DFT results

1. first transition state for Si-N bond cleavage in the silicon nitride cluster model Si(OH)3-NHSiF3 by HF in water, 3 further explicit waters, etchant at 1 mol/L, associative path; at this point: Si-F forms and 2 H transfers: B3LYP-D4/C-PCM Si–N_LG distance (LG: leaving group) 1.762 Å, magnitude of the imaginary vibrational frequency 158 1/cm, length of the partially formed Si-F bond 2.145 Å, ∠(incoming group···central atom–leaving group) 175 degrees
2. amorphous In-Ga-Zn-O (In:Ga:Zn = 1:1:2), O atom (bonded to 2 In and 1 Zn; 2.87 Å from the defect) at interstitial H (charge -1; as a hydroxyl; nearest metals Ga at 2.5 Å, In at 2.7 Å, Ga at 2.8 Å, In at 3.0 Å and Zn at 3.1 Å): r2SCAN meta-GGA (remark: such values missed their lab check; a learned potential made the glass; the structure isn't a minimum in HSE06; metals trap two of the electrons, and in HSE06 such forms are almost never as stable as charge +1; includes a lasting rearrangement of the glass) ¹⁷O quadrupolar coupling constant C_Q 5.64 MHz, EFG asymmetry parameter η 0.21
3. the reaction Al(CH3CH(CH2)CH3)3* + TiF4* → Al(CH3CH(CH2)CH3)3F* + TiF3* on Al-terminated γ-TiAl(110): harmonic transition-state theory on RPBE//rev-vdW-DF2 (remark: may include the slab's own magnetism; a lower path, on which other bonds change too, may exist; a much lower path may exist; further bonds break past the saddle) log10(k_rev/s⁻¹) at 300 °C, per site at unit coverages -5.9
4. product complex (PC) of SiCl3(CH2CH2CH3)(g) + Si(O)(OSiH3)3(g) → SiCl3(CH2CHCH3)(g) + Si(OH)(OSiH3)3(g), doublet; second reactant: a molecular model of a non-bridging oxygen, which is an Si-O radical; surface modeled: silica: PBE0-D3(BJ)//ωB97X-D3(BJ) (remark: not checked against measurements) enthalpy at 298 K with respect to the infinitely separated reactants -136.8 kJ/mol
5. gas-phase dissociation Ru(EtCp)Et(CO) → Ru(EtCp)Et + CO: ωB97M-V//ωB97X-D3(BJ) (remark: not checked against measurements; far from the other functionals) energy required to break the bond at T = 0 K 2.03 eV
6. lone Mg atom on free-standing defective graphene with a two-atom vacancy: r²SCAN+rVV10 (remark: not checked against measurements; leaving the opening costs more) through-sheet diffusion barrier from the deepest site 0.91 eV
7. the aqueous equilibrium [YF5(H2O)]²⁻ + F⁻ ⇌ [YF6]³⁻ + H2O: r²SCAN-D4/SMD//B3LYP-D4 with 12 explicit outer waters (remark: the same calculation in ωB97M-V/SMD missed its lab check; the method's mean absolute error on like measurements is 1.9 log units) binding constant expressed as log10 K at 25 °C 0.7
8. IrCl(CO)3 adsorbed on Al/Ir-terminated IrAl(110): rev-vdW-DF2 (remark: this method missed its lab check on binding energies; some starts fell apart, so it may be short-lived) adsorption Gibbs free energy ΔG_ads(T, p) at T = 200 °C and p = 10 Pa, harmonic approximation -1.58 eV, adsorption Gibbs free energy ΔG_ads(T, p) at T = 300 °C and p = 10 Pa, harmonic approximation -1.27 eV, adsorption Gibbs free energy ΔG_ads(T, p) at T = 400 °C and p = 10 Pa, harmonic approximation -0.97 eV
9. an adatom of Sb on free-standing monolayer 1T-SnS2: HSE06 hybrid DFT (remark: such sites, shapes and spins missed their lab check) net spin magnetic moment (q = +2) 1 Bohr magnetons, shortest Sb–S interatomic distance at charge +2 2.45 Å, Sb atom height h relative to the outer atomic plane of the sheet at charge +2 1.83 Å, Bader net charge on antimony in charge state +2 1.05 e, net spin magnetic moment (q = +1) 0.0 Bohr magnetons, shortest Sb–S interatomic distance at charge +1 2.63 Å
10. tetragonal LuOs2Si2 (I4/mmm, #139): RPBE (remark: not checked against measurements) aa component of the squared intraband plasma frequency, (ħω_p,aa)² 18.9 eV², square of the intraband plasma energy along the c axis 25.9 eV²
11. NH3 adsorbed on a-Si2N2O (1.7 NH2 nm⁻², 3.4 OH nm⁻², 3.4 NH nm⁻²), molecular adsorption, coverage 0.85 nm⁻²: r²SCAN+rVV10 (remark: not checked against measurements; one small patch, and a learned potential made the glass; the surface is metastable, as it has a lower form) E_slab+ads − E_slab − E_ads,free -0.74 eV
12. orthorhombic NiSi (Pnma, #62), Pt randomly substituted for Ni, 6.2 defects per 100 lattice sites, i.e. 12% of the Ni sublattice, static lattice, directionally averaged: r²SCAN + Kubo-Greenwood on PBEsol geometries (remark: not checked against measurements) residual electrical resistivity 12.5 uOhm cm, residual resistivity per unit defect concentration 2.0 μΩ cm per % of sites